First-principles data

According to RPBE, N at the Σ3 (112)[1-10] symmetric tilt grain boundary in bcc W (one solute atom per 0.74 nm²) (remark: the same calculation in r2SCAN missed its lab check) has a minimum segregation energy over all sites, relative to an interstitial site in bulk W (negative if bound) of -1.68 eV.